Compound  Symmetry  System  Functional  Remark  Result
gallium arsenide GaAs  -  B on the Ga site adjacent to an As vacancy defect, charge +1  DFT (r2SCAN)  the vacancy's electrons may be shared out unevenly  mean QTAIM charge q(As) of 3 atoms 2.7 Å from the centre of the defect -0.52 e; mean QTAIM charge q(Ga) of 2 atoms 3.0 Å from the centre of the defect 0.45 e; Bader effective charge of an individual Ga atom at a distance of 3.7 Å from the defect center 0.61 e; mean QTAIM charge q(Ga) of 4 atoms 4.0 Å from the centre of the defect 0.67 e; mean QTAIM charge q(As) of 2 atoms 4.0 Å from the centre of the defect -0.63 e; mean QTAIM charge q(As) of 2 atoms 4.2 Å from the centre of the defect -0.66 e
α-quartz SiO2  P3221  As on O's site, charge -1, atom: As with 2 Si at 2.18 to 2.19 Å, part of the defect  DFT (r2SCAN)  -  ground-state Bader charge of As -1.45 e
CuAu-I ordered GaInAs2  P-4m2  interstitial H adjacent to interstitial H, In and Ga in alternate (001) planes (the real alloy is mostly random), charge 0, atom: As with 2 Ga at 2.46 to 2.51 Å and 2 In at 2.65 Å, 2.6 Å from the defect  DFT (r2SCAN)  -  ground-state Bader charge of As -0.67 e; shift in the QTAIM atomic charge of As from its value in the defect-free crystal 0.02 e
SiC  P63mc  As on C's site at the double Shockley stacking fault (6,2) on (0001), 4H polytype, Zhdanov numbers counted towards the Si face, charge +1  r2SCAN (VASP)  -  QTAIM charge of As in the site adjacent to the fault plane -1.9 e; closest arsenic–silicon contact at the position nearest the plane of the fault 2.190 Å; off-site shift Δr(As) at the site closest to the fault 0.01 Å; Bader charge on As in the bulk-like region far from the fault -1.9 e; shortest nearest-neighbour distance d(As–Si) at a site remote from the fault 2.195 Å; distance of the As atom from its ideal site in the bulk-like region far from the fault 0.04 Å
aluminum arsenide AlAs  -  O on the As site, charge +1, atom: As with 4 Al at 2.39 to 2.49 Å, 4.6 Å from the defect  DFT (r2SCAN)  -  ground-state Bader charge of As -1.99 e; shift in the QTAIM atomic charge of As from its value in the defect-free crystal 0.00 e